First-principles data

Zr4Pd4Li3Ag (Imm2) by PET-OMat-S (machine-learned potential) (remark: doubtful: the cell and its end members may not have kept one structure) -> ΔH_mix relative to ZrPdAg (I4mm) and ZrPdLi (I4mm) -5.365 meV per atom